Calculations on CaInAsSe (R3m) with LAK yield a calculated band gap of 1.01 eV.

Calculations on RhCuF6 (C2/m) (C2/m site ordering, fraction of unlike pairs = 33%) with rVV10 yield an energy of formation of -1.57 eV/atom.

Calculations on AlGaN2 (P3m1) with DFT (PBEsol) yield a hole mass (harmonic mean over directions) of 0.686 m_e, a shear modulus (Hill average) of 112.9 GPa, a Young's modulus (Hill average) of 284.2 GPa, an elastic constant C11 of 363.2 GPa and an elastic constant C12 of 132.6 GPa.

With hybrid DFT (HSE06), we obtain for PtNi2Si4 (R-3m) a calculated band gap of 0.00 eV.

With HISS, we obtain for Th2NAsO (P2/m) a calculated band gap of 1.43 eV.

Calculations on V3Zn (Pm-3m) (FM state) with DFT-LDA (remark: doubtful) yield a net moment of 0.00 μB/atom.

With r2SCAN+SOC, we obtain for indium monoselenide (P6_3/mmc) (from an initial WZ structure) (remark: doubtful: it includes the strain energy of another functional's geometry) an energy relative to the P63/mmc structure of 232.9 meV/atom.

Calculations on TiNb4C4 (I4/m) (under uniaxial strain of -1% in the [110] direction) with vdW-DF-C09 yield a density of states within about 0.2 eV of the Fermi level of 0.474 states/eV per atom.

With DFT (r2SCAN), we obtain for Ba2La2Cu2Se3S3 (Pm) a mean electron mass of 0.58 m_e.

Calculations on TaWIrCo5 (Amm2) with DFT (PBEsol) yield a lowest optical phonon at the zone centre (negative if imaginary) of 101.9 cm⁻¹.

Calculations on CrMnCo4Al2 (R-3m) with HSE12 yield a density of states within about 0.2 eV of the Fermi level of 0.434 states/eV per atom, a spin polarisation near the Fermi level of -45.77 % and a largest spin moment on one atom of 3.654 μB.

Calculations on Zr3VGa2C2 (P-3m1) with PET-OMat-S (machine-learned potential) (remark: without LO-TO splitting) yield a top optical phonon of 594 cm-1.

With DFT (r2SCAN), we obtain for Au5In (P4/mmm) (remark: doubtful: two programs disagree under PBEsol) a mean distance to the nearest neighbour of 2.840 Å and a shortest distance from Au to another atom of 2.831 Å.

Calculations on MoCo3Si5 (P3m1) with DFT (PBEsol) yield an energy of formation of -0.50 eV/atom.

With DFT (r2SCAN), we obtain for Ag6BiPO8 (R3) a volume of 14.7 Å³/atom.

Calculations on CZTS (I-4) (at p = 4 GPa) with hybrid DFT (HSE06) yield a calculated band gap of 1.61 eV.